Calculated properties

Calculations on the gas-phase DEA reaction ZrCl₃(OCH₂CF₃) + e⁻ → ZrCl₂(OCH₂CF₃)⁻ + Cl with ωB97M-V//ωB97X-D3(BJ) (remark: not checked against measurements) yield a 0 K thermochemical threshold energy of 3.73 eV.

Calculations on interstitial Ni in 2H-WSe2 (P63/mmc) with r2SCAN+rVV10 with HSE06 band edges (remark: a lower state may be missing) yield a zero-phonon line for electron capture in charge state +1 of 1.33 eV, a relaxation energy E_rel (electron capture, initial charge +1) of 0.03 eV and a full width at half maximum of the emission band at 300 K for electron capture at charge +1 of 0.09 eV.

With DD-PBE0, we obtain for F on O's site in amorphous In-Ga-Zn oxide (In:Ga:Zn = 3:2:1) (at an O site originally bonded to Ga at 1.98 Å, Ga at 2.11 Å, In at 2.12 Å, In at 2.19 Å) (remark: a learned potential made the glass; not checked against measurements; one site in one model) a (+1/-1) transition level below the conduction band of -0.63 eV.

Calculations on HCN on (110)-oriented tetragonal MoSi₂ with a mixed Mo/Si terminating layer with r2SCAN+rVV10//rev-vdW-DF2 (remark: the same calculation in rev-vdW-DF2 missed its lab check on binding energies) yield a ΔG_ads (harmonic approximation, 200 °C, 10 Pa) of -1.08 eV, a ΔG_ads (harmonic approximation, 300 °C, 10 Pa) of -0.81 eV and a ΔG_ads (harmonic approximation, 400 °C, 10 Pa) of -0.55 eV.

With transition-state theory on rev-vdW-DF2//r2SCAN+rVV10, we obtain for the reaction NH3(g) → NH2* + H* (dissociative adsorption) at two neighbouring top atoms (bare Si and bare Si) on hydrogen-passivated silicon (111) surface outside the reaction site (1.15 nm² cell) (remark: r2SCAN+rVV10 missed its lab check on barriers) a log₁₀ of the first-order rate constant for reaction from the adsorbed state, in s⁻¹, at 400 °C of 10.5, a log₁₀ of the first-order rate constant for reaction from the adsorbed state, in s⁻¹, at 600 °C of 11.0, a log₁₀ of the first-order rate constant for reaction from the adsorbed state, in s⁻¹, at 800 °C of 11.3 and a log₁₀ of the first-order rate constant for reaction from the adsorbed state, in s⁻¹, at 1000 °C of 11.5.

Calculations on an In atom (bonded to 6 O; to 5 O without the defect; 3.17 Å from the defect) at interstitial H (charge -1; as a hydroxyl; nearest metals In at 2.7 Å, In at 2.8 Å, In at 2.9 Å, Ga at 2.9 Å and Ga at 2.9 Å) in amorphous In-Ga-Zn oxide (In:Ga:Zn = 2:1:1) with LAK on r2SCAN geometries (remark: such values missed their lab check, which had only other elements; a learned potential made the glass; metals trap two of the electrons, and in HSE06 such forms are almost never as stable as charge +1; includes a lasting rearrangement of the glass) yield a ¹¹⁵In quadrupolar coupling constant C_Q of -89 MHz.

Calculations on N_O in amorphous In-Ga-Zn-O (In:Ga:Zn = 3:1:1) (at an O site originally bonded to Ga at 2.00 Å, In at 2.19 Å, In at 2.32 Å, In at 2.34 Å) with r²SCAN (remark: a learned potential made the glass; not checked against measurements, and a related check on crystals missed; one site in one model) yield a ΔE for filling V_O with ½N₂ (q = 0 → -1, E_F = E_CBM, negative if favorable) of -0.11 eV and a ΔE for filling V_O with ½N₂ (q = +2 → -1, E_F = E_CBM, negative if favorable) of 0.95 eV.

Calculations on an O atom (of a hydroxyl; neighbours Zn at 2.08 Å (which has 4 O), In at 2.20 Å (5 O), In at 2.21 Å (6 O); H at 0.975 Å; 0.98 Å from the defect) at interstitial H (charge -1; as a hydroxyl; nearest metals In at 2.5 Å, Zn at 2.5 Å, In at 2.8 Å, Ga at 2.9 Å and In at 3.0 Å) in a-InGaZnO₄ at a low density of 4.75 g/cm³ with LAK on r2SCAN geometries (remark: such values missed their lab check; a learned potential made the glass; metals trap two of the electrons, and in HSE06 such forms are almost never as stable as charge +1) yield a ¹⁷O C_Q of -6.60 MHz and an asymmetry η_Q of the quadrupole coupling tensor of 0.32.

With transition-state theory on r2SCAN+rVV10, we obtain for one Ar atom in a-SiCN:H with 39 at.% H (modeled as Si₃₆N₂₂C₂₈H₅₄) (at one cell's bottleneck, in a ring of 13 Si, 10 C and 3 N atoms, centred 1.73 Å from the nearest atom of the undisturbed glass, closest contact Ar to H 2.40 Å) (remark: not checked against measurements; the glass is a bond-switching model; the top is approximate, as no saddle converged; uncertain by an order of magnitude or more; a real film may be far more permeable) a log10 permeability coefficient (mol m⁻¹ s⁻¹ Pa⁻¹) for that cell at 25 °C, dilute gas of -25.0, a log10 permeability coefficient (mol m⁻¹ s⁻¹ Pa⁻¹) for that cell at 200 °C, dilute gas of -21.0 and a log10 permeability coefficient (mol m⁻¹ s⁻¹ Pa⁻¹) for that cell at 400 °C, dilute gas of -18.9.

Calculations on a free-standing (110) film of 5 cation layers cut from zinc blende (F-43m) ZnO (indexed on a 4.5 × 4.5 × 4.5 Å cell, bare) with HSE06 on r2SCAN+rVV10 geometries (remark: not checked against measurements) yield a γ_surf (mean of both faces) of 1.03 J/m2, an E − E_bulk(wurtzite, P63mc) of 397.9 meV per cation, an energy of the crystal that it was cut from relative to the bulk wurtzite (P63mc) phase of 22.5 meV per cation and a magnitude of the vacuum-level step across the film of 0.00 eV.

With LAK + Landauer transport, we obtain for O at the asymmetric 61.9° grain boundary (1 -5 5)/(-7 -1 1) (Σ17) in fluorite CoSi2 (lowest arrangement found, 3.96 solute atoms per nm²) (remark: the same calculation in r2SCAN missed its lab check on pure metals' clean boundaries; the solute changed the boundary's structure; a lower structure may exist; without spin, though a magnetic state lies lower; may not be converged) an excess specific resistance relative to the clean boundary of -0.2 fΩ m², an areal resistance of 2.89 fΩ m², a 1 − T̄ for electrons incident from the (1 5̄ 5) grain (T̄ = mean transmission probability) of 69.8 %, a 1 − T̄ for electrons incident from the (7̄ 1̄ 1) grain (T̄ = mean transmission probability) of 69.3 % and a Landauer conductance per unit area of 0.2406 ×10¹⁵ S/m².

With LAK on r2SCAN geometries, we obtain for an O atom (bonded to 1 Ga and 3 Zn; 2.90 Å from the defect) at an O vacancy holding one H (charge +1; as H on metal; the missing O was bonded to 2 Ga and 2 Zn; nearest metals Ga at 1.8 Å, Zn at 2.0 Å, Ga at 2.5 Å, Zn at 2.7 Å and Zn at 2.9 Å) in amorphous gallium zinc oxide with an atomic Ga:Zn ratio of 1:1 (remark: such values missed their lab check; a learned potential made the glass) a ¹⁷O C_Q of -2.16 MHz.